First-principles data

Task: estimate the HSE06@PBE result for BrHSr (#129).
Answer: computed band gap 4.75 eV